DFT results

FePt₃Cu₂ (P4/mmm, tetragonal) by LDA => magnetic moment 0.65 μB per atom
BaZnC₂O₆ (R3̄m, rhombohedral) by r2SCAN => formation energy -2.00 eV per atom
Y₂Mn₃CoSi₄ (P4̄m2, tetragonal) by TM (remark: doubtful: it includes the strain energy of another functional's geometry) => formation energy -0.75 eV per atom
La4Sc3InO12 (P-1), on the lattice of La4InGa3O12 by r2SCANh => computed band gap 5.74 eV
HgPb₃Se₂Te₂ (Cmmm, orthorhombic) by revTPSS => formation energy -0.35 eV per atom
Mo4Rh8Co3Ru (Cm) by r2SCAN => volume 13.5 Å³ per atom
HfWO₄ (P4/nmm, tetragonal), ε_biax = +2% in the (001) plane, all other strains zero by LDA => density of states within about 0.4 eV of the Fermi level 0.681 states/eV per atom
VZrPtS₆ (P3m1, trigonal) by r2SCAN+D3(BJ) => magnetic moment 0.12 μB per atom
CdZn3O4 (R-3m) by r2SCAN => lattice constant a 3.094 Å, lattice constant c 30.64 Å, density 7.305 g/cm³, mean distance to the nearest neighbour 2.172 Å, shortest distance from Cd to its first shell of neighbours 2.330 Å, longest distance from Cd to its first shell of neighbours 2.330 Å
Ru₄Rh₃Co (Pm, monoclinic) by MACE-MPA-0 (machine-learned potential) (remark: without LO-TO splitting) => highest zone-center phonon 237 cm⁻¹
LaCrO₄ (I4₁/a, tetragonal), ferromagnetic by TASK => density of states within about 0.4 eV of the Fermi level 0.351 states/eV per atom, spin polarisation near the Fermi level 100 %, largest spin moment on one atom 1.118 μB
Nb₅Ru (Cmmm, orthorhombic) by r2SCAN => formation energy -0.18 eV per atom